First-principles data

crystal  symmetry  case  theory  remark  result
wurtzite AlN doped with 8.33% Y on the cation sites  -  (0001) film at -1% biaxial strain, one quasi-random Al44Y4N48 cell, uniform polarization reversal through the layered hexagonal structure  DFT (PBEsol)  not checked against measurements  polarization reversal barrier 442.2 meV per formula unit; relative energy of the reversed state (initial state = 0, dopants not redistributed) 0.5 meV per formula unit
In-Ga-Zn oxide (amorphous, 5:1:6 metal atomic ratio)  -  O atom (bonded to 1 In and 3 Zn; 3.14 Å from the defect) at interstitial H (charge -1; as H on metal; nearest metals Zn at 1.6 Å, Zn at 1.9 Å, In at 2.0 Å, Zn at 2.2 Å and In at 3.4 Å)  r2SCAN meta-GGA  such values missed their lab check; a learned potential made the glass; usually not the lowest form at this charge; the sign means little, as η is near 1  ¹⁷O C_Q -1.86 MHz; asymmetry ηQ of the quadrupole coupling tensor 0.92
CHF3/AlN(10-10), clean surface  -  coverage 1.08 per nm², intact  HSE06-D3//r2SCAN+rVV10  not checked against measurements  adsorption energy, negative when adsorption is favourable -0.69 eV
ordered Hf0.5Zr0.5O2  Pc  Hf-site Ti complexed with H in an interstitial position, polar orthorhombic phase, Hf and Zr in alternate (001) planes, charge +1, atom: Hf with 7 O at 2.02 to 2.29 Å, 2.7 Å from the defect  HSE06 ΔSCF on r2SCAN geometries  such values missed their lab check, which had only other elements; the frozen core may make Hf's shifts 10 to 20% too large  ΔBE(Hf 4f) vs. defect-free bulk 0.22 eV
adsorbate-free hexagonal-phase La2O3(0001)  -  ordered monolayer of the thiol C4H10S (R-SH → RS* + H*, R = butyl, H* on a surface anion), 3.74 molecules per nm², 2 per cell  rev-vdW-DF2  includes a rearrangement of the surface  number of tail bonds in the gauche conformation 0 per cell; average number of bonds between adsorbate and surface, Nb 3 per molecule; mean d(S_mol–La_surf) 3.10 Å
conversion of surface-bound Al(CH3)2 and CoCl2 into surface-bound Al(CH3)2Cl and CoCl on Co(0001)  -  -  harmonic transition-state theory on RPBE//rev-vdW-DF2  the path may rise further; only an estimate, as no saddle converged; a reactant or product has no intact minimum; further bonds break past the saddle  log10 of the forward reaction rate per site in s⁻¹ at unit coverages and 200 °C 7.2; log10 of the forward reaction rate per site in s⁻¹ at unit coverages and 300 °C 8.1; log10 of the forward reaction rate per site in s⁻¹ at unit coverages and 400 °C 8.8
a single Ru adatom at a close-packed step of Nb(110)  -  -  transition-state theory on r2SCAN+rVV10 with PBEsol's prefactor  this method missed its lab check on barriers; the adatom is metastable, as it's lower once it enters or rearranges the surface; the program warned about an electronic state; the slab's magnetism may be an artefact; the prefactor is assumed, and may be tenfold off  push-out rate per path for descending the step at 25 °C 320000 s⁻¹; push-out rate per path for descending the step at 100 °C 7.1e+06 s⁻¹; push-out rate per path for descending the step at 250 °C 2.4e+08 s⁻¹; push-out rate per path for descending the step at 400 °C 1.7e+09 s⁻¹
orthorhombic (Pca2_1) Hf0.5Zr0.5O2(001) ferroelectric capacitor with N-terminated HfN(111) electrodes at zero bias  -  8 cation planes thick, ordered alloy, rock-salt HfN strained to fit the film, abrupt single-domain model, polarization counted from cubic fluorite  TASK on r2SCAN+rVV10 geometries  not checked against measurements; the electrode is strained by up to 5.3%; an electrode reconstructed; sensitive to spin  internal electric field along the film normal (positive along the polarization) -5.2 MV/cm